First-principles data

MgCu4ZnIn2 in P4/mmm by r2SCAN meta-GGA => width of hyperbolic range 0.00 eV, mean interband ε2 from 800 to 2500 nm 11
SrCaZn10 in Pmmm by r2SCAN meta-GGA => width of hyperbolic range 0.00 eV, mean interband ε2 from 800 to 2500 nm 27
Nb3W2Mo in Imma by r2SCAN meta-GGA => width of hyperbolic range 0.00 eV, mean interband ε2 from 800 to 2500 nm 29
Ni2PdSi in Cmcm by r2SCAN meta-GGA => width of hyperbolic range 0.00 eV, mean interband ε2 from 800 to 2500 nm 33